cubic LiLuC (No. 216)
functional: PET-OMAD-S+D3(BJ) (machine-learned potential)
lowest optical-branch frequency at the BZ center (negative for an imaginary mode): 423.9 cm⁻¹
average κL at 300 K: 22.07 W m-1 K-1
directionally averaged lattice thermal conductivity at 300 K without isotope scattering: 22.14 W m-1 K-1